Computed values

With RPBE + harmonic transition-state theory on rescaled r2SCAN geometries and vibrations, we obtain for H hopping between interstitial positions in TiAlN<sub>2</sub> in No. 141 (tunneling neglected, along the fastest diffusion direction, which lies in the (001) plane) (remark: not checked against measurements; most of the impurity would be trapped at vacancies, so a measured diffusivity would be lower) a log10 of the diffusivity in m²/s (100 °C) of -9.9, a log10 of the diffusivity in m²/s (400 °C) of -8.5, a log10 of the diffusivity in m²/s (800 °C) of -7.8, an activation energy of diffusion (Arrhenius slope at 400 °C) of 0.24 eV and a log10 of the diffusion prefactor D0 in m²/s (400 °C) of -6.7.
Calculations on a surface Mo atom (bonded to 10 Mo, and to C, O and Co of the adsorbate; 0.1 Å above the adsorbate-free surface's top heavy atom) beside the adsorbed product of the step Co(C5H5)(CO)* → Co(C5H5)* + CO* (earlier: CoCp(CO)2 dissociates at its bond to CO) on uncovered (110) face of molybdenum (surface coverage 0.89 nm⁻²) with r2SCAN ΔSCF on r2SCAN+rVV10 geometries (remark: its lab check passed, but had no case like this; the product may have lower forms) yield a core-level Mo 3d5/2 binding energy (from the Fermi level, calibrated to one measured line) of 227.87 eV, a core-level Mo 3d5/2 binding-energy shift (relative to the substrate's own line) of -0.02 eV, an initial-state part of the Mo 3d5/2 shift (relative to the substrate's own line) of 0.11 eV and a final-state (screening) part of the Mo 3d5/2 shift (relative to the substrate's own line) of -0.13 eV.
Calculations on the reactant complex for gas-phase abstraction from ZnCl<sub>2</sub> by SiCl<sub>3</sub> to give ZnCl and SiCl<sub>4</sub> (doublet state) with ωB97X-D3(BJ) yield an entropy at 298 K and 1 bar relative to the separated reactants of -134.6 J/(mol K), a Zn-Cl distance (shorter additional bond between the two reactants) of 2.83 Å, a Zn-Cl Mayer bond order (shorter additional bond between the two reactants) of 0.15, a Zn-Cl distance (longer additional bond between the two reactants) of 2.84 Å, a Zn-Cl Mayer bond order (longer additional bond between the two reactants) of 0.15 and a total Hirshfeld charge on the first reactant's atoms of -0.11 e.
Calculations on the elementary step C<sub>2</sub>H<sub>2</sub>* + O* → CHC* + OH* on Ni(111) with rev-vdW-DF2 (remark: not checked against measurements) yield a reaction energy (each species adsorbed separately) of 0.54 eV.
Calculations on CCHCHC(C)C* → CCHCHCC* + C* on Ru(10-15) with optB88-vdW//rev-vdW-DF2 (remark: not checked against measurements) yield a reaction energy (each species adsorbed separately) of -0.91 eV.
Calculations on Ge–H bond cleavage in GeH<sub>3</sub>-H by OH⁻ in aqueous solution (3 additional explicit H₂O, etchant at 1 mol L⁻¹, associative reaction path) with PBE0-D3(BJ)/SMD//B3LYP-D4 (remark: this method missed its lab check; rough, as its top isn't a saddle; ωB97M-V's barriers for Ge and SiGe are far above those from measured etch rates) yield a Gibbs energy barrier at 25 °C (largest rise from the reactants or any minimum reached first) of 119.1 kJ/mol and a log10 of the Eyring rate per bond in s⁻¹ (25 °C, 1 mol/L of etchant) of -8.1.
With DFT-LDA, we obtain for perovskite-type SrTiO<sub>3</sub> in which barium replaces 1 of the strontium atoms in 4 formula units ((001) film clamped to the lattice of SrMoO3, space group Pm) (remark: not checked against measurements; for one orientation of the dopants) a theoretical band gap of 1.98 eV.
With DFT-LDA, we obtain for Hf<sub>0.5</sub>Zr<sub>0.5</sub>O<sub>2</sub>:Mg,W (3.12 and 3.12 cat%, respectively) in the monoclinic P21/c phase (zero stress, one Hf<sub>15</sub>Zr<sub>15</sub>MgWO<sub>64</sub> special quasirandom structure (SQS)) a mean static permittivity (at fixed strain) of 19.0, a lowest principal static permittivity (at fixed strain) of 15.5, a middle principal static permittivity (at fixed strain) of 19.7 and a highest principal static permittivity (at fixed strain) of 21.7.
With DFT (PBEsol), we obtain for the step edge parallel to [001] between (110) terraces of ruthenium aluminide in No. 221 ((320) vicinal, 10.5 Å terraces, step height 1 layer, no reconstruction, 2nd-lowest-energy edge termination (PBEsol, midpoint μ), min. CN = 8 at Ru, Al deficit 0.5 atoms/period vs bulk + terraces, reported site: Ru with CN = 10 (r<sub>cut</sub> = 3.09 Å)) an outward displacement from the bulk site (normal to the vicinal surface) of -0.02 Å, a mean change in its bond lengths from the bulk of 0.2 % and a centre of its occupied d states (relative to the Fermi level) of -1.79 eV.
With RPBE-D3//r2SCAN+rVV10, we obtain for AlMeCl2 adsorbed on amorphous HfO2 with 6.7 OH per nm² (molecular adsorption, coverage 0.84 nm⁻²) (remark: not checked against measurements; partly dissociated, with a bond stretched by over 18%; one small patch, and a learned potential made the glass; counts from the monomer, though the vapour can be largely dimers) an adsorption energy (negative if bound) of -2.12 eV.
Calculations on a Zn atom (neighbours O at 1.82, 1.85 and 1.91 Å; nearest metal Zn at 2.94 Å; 3.29 Å from the defect) at an O vacancy (charge +2; the missing O was bonded to 3 In and 1 Zn; nearest metals Zn at 2.1 Å, In at 2.4 Å, In at 2.6 Å, In at 2.7 Å and Zn at 2.8 Å) in amorphous In-Zn oxide (In:Zn = 1:1) with LAK ΔSCF on r2SCAN geometries (remark: not checked against measurements; a learned potential made the glass; without the cell's charged background, about 0.2 eV higher per unit of positive charge) yield a core-level Zn 2p binding-energy shift (relative to its element's mean in the defect-free film) of 0.41 eV.
Calculations on a Ge-for-Al substitution in aluminum nitride (charge +1, atom: N with 1 Ge at 1.87 Å and 3 Al at 1.92 to 1.94 Å, 1.9 Å from the defect) with PBEsol ΔSCF on r2SCAN geometries (remark: such values missed their lab check) yield a core-level N 1s binding-energy shift (relative to the perfect crystal) of 1.19 eV.
With transition-state theory on r2SCAN+rVV10, we obtain for one Ar atom in a-SiOC (9 at.% C, H-free, Si<sub>42</sub>C<sub>10</sub>O<sub>64</sub> supercell) (diffusion bottleneck of a single cell, in an Si7O7 ring, centered 2.26 Å from the closest atom of the guest-free glass, closest contact d(Ar–O) = 2.60 Å) (remark: not checked against measurements; the glass is a bond-switching model; uncertain by an order of magnitude or more; a real film may be far more permeable) a log10 of the permeability in mol/(m s Pa) (that cell's, dilute gas, 200 °C) of -25.4, a log10 of the permeability in mol/(m s Pa) (that cell's, dilute gas, 400 °C) of -22.1 and a log10 of the permeability in mol/(m s Pa) (that cell's, dilute gas, 900 °C) of -18.7.
Calculations on the reaction O-H* + O-Si(OEt)3* → (O)2Si(OEt)2* + EtOH (later ligand exchange; following O-H* + Si(OEt)4 → O-Si(OEt)3* + EtOH; the grafted Si is bonded to one O of the surface) on α-phase Al<sub>2</sub>O<sub>3</sub>(0001) surface after hydroxylation, with an areal density of bridging OH of 15.3 nm⁻² (1.37 nm² surface cell) with HSE06-D3(BJ)//r2SCAN+rVV10 (remark: not checked against measurements) yield a reaction energy (to the separated products) of 1.00 eV, a reaction energy (to the separated products, at the best site found) of 0.93 eV, a reaction energy (to the adsorbed products, before desorption) of 0.29 eV and a desorption energy of the gaseous product of 0.71 eV.
With r2SCAN meta-GGA, we obtain for C15 CsBi<sub>2</sub> (geometry optimized at the r²SCAN level) (remark: without dispersion, so weakly bound layers or chains may lie too far apart) a product ρλ of resistivity and mean free path (constant mean free path) of 15.4 ×10⁻¹⁶ Ω m².
Calculations on the adsorbed-state conversion of Ti(NH)Br<sub>3</sub> into Ti(HBr)NBr<sub>2</sub> on (100)-oriented TiN with nitrogen/titanium surface termination with harmonic transition-state theory on rev-vdW-DF2 (remark: this method missed its lab check on barriers; a bond is so stretched that an adsorbate may be little more than its pieces) yield a log10 of the backward rate constant in s⁻¹ (300 °C) of 11.1.
Calculations on one impact of a neutral 15 eV Ar atom on F-passivated 2×1 Si(100) surface with each dimer atom capped by a single F (incident along the normal, aimed at a point 0.1 Å from the highest Si atom, on a line that passes 0.59 Å from F 1.5 Å above the top and 0.10 Å from Si at the top, slab at 0 K) with r2SCAN+rVV10 on r2SCAN geometries (remark: not checked against measurements; one trajectory, not a mean) yield a lasting energy change (of the relaxed slab and whatever left it, at rest, over the untouched slab and the free projectile) of 2.79 eV.
With r2SCAN meta-GGA, we obtain for an O atom (bonded to 1 In and 3 Zn; 3.90 Å from the defect) at interstitial H (charge -1; as H on metal; nearest metals Zn at 1.7 Å, In at 1.9 Å, Zn at 2.6 Å, Zn at 2.8 Å and Zn at 3.2 Å) in a-InZnO (In:Zn = 1:3) (remark: such values missed their lab check; a learned potential made the glass; usually not the lowest form at this charge) a quadrupole coupling C_Q of ¹⁷O of 1.58 MHz and a field-gradient asymmetry η of 0.53.
Calculations on SrAg5 in P6/mmm with RPBE (remark: not checked against measurements) yield a ballistic conductance per area (across the (0001) plane) of 0.732 ×10¹⁵ S/m², a ballistic conductance per area (across the (10-10) plane) of 0.497 ×10¹⁵ S/m², a ballistic conductance per area (across the (11-20) plane) of 0.507 ×10¹⁵ S/m², a ballistic conductance per area (across the (10-11) plane) of 0.663 ×10¹⁵ S/m² and a ballistic conductance per area (mean over all planes) of 0.598 ×10¹⁵ S/m².
Calculations on C<sub>2</sub>H<sub>2</sub>* → 2 CH* on CO-precovered Rh(111) (6.0 CO/nm²) (surface cell area 1.01 nm²) with optB88-vdW//rev-vdW-DF2 (remark: the same calculation in rev-vdW-DF2 missed its lab check on clean surfaces' barriers) yield an activation barrier from the adsorbed reactant of 0.75 eV and a reverse activation barrier from the separately adsorbed products of 1.06 eV.
Calculations on paired La_Hf and V_O at the 180° DW on (100) in o-Hf<sub>0.5</sub>Zr<sub>0.5</sub>O<sub>2</sub> (Pca2_1) (with the tetragonal pattern reversed and the polar layers in register, cations ordered in planes that alternate along c, charge +1, defect at (0, 0, 0) and (-0.25, -0.25, -0.25) of the non-polar parent's cell, 3-fold O site, one defect per 51 Å² of wall, wall moving with oxygen crossing the cation plane) with HSE06 on r2SCAN+rVV10 geometries (remark: not checked against measurements) yield a barrier for the same area of wall without the defect of 0.106 eV.
Calculations on a single pseudomorphic atomic layer of Cu on W(110) with r2SCAN+rVV10 (remark: the added element's arrangement is assumed) yield a d-band centre of top-layer Cu relative to the Fermi level of -2.51 eV.
Calculations on Cl on O's site in amorphous In-Zn oxide (In:Zn = 2:1) (at an O site originally bonded to In at 2.07 Å, In at 2.15 Å, In at 2.23 Å, In at 2.52 Å) with HSE06 hybrid DFT (remark: a learned potential made the glass; not checked against measurements; one site in one model; includes a lasting rearrangement of the glass) yield a reaction energy of filling the O vacancy (negative if favourable) (from ½Cl2, charge 0 when empty and +1 when filled, Fermi level at the conduction band minimum) of -1.76 eV and a reaction energy of filling the O vacancy (negative if favourable) (from ½Cl2, charge +2 when empty and +1 when filled, Fermi level at the conduction band minimum) of -2.02 eV.
Calculations on an O atom (bonded to 2 In and 1 Ga; 3.45 Å from the defect) at interstitial H (charge +1; as a hydroxyl; nearest metals Zn at 2.6 Å, In at 2.6 Å, In at 2.7 Å, Ga at 3.4 Å and Ga at 3.4 Å) in a-InGaZnO<sub>4</sub> (cooling rate 270 K/ps) with LAK on r2SCAN geometries (remark: such values missed their lab check; a learned potential made the glass) yield a quadrupole coupling C_Q of ¹⁷O of 5.69 MHz.